Calculated properties

## NH₂/NH-terminated β-Si₃N₄(0001) (6.0 and 6.0 nm⁻², respectively), reaction N-H* + [Cu(iPr-amd)]2 → N-Cu2(iPr-amd)* + HiPr-amd (first ligand exchange; iPr-amd = N,N'-diisopropylacetamidinato), 1.50 nm² supercell
r²SCAN+rVV10 results
d(Cu–N) of the new bond in the product: 1.84 Å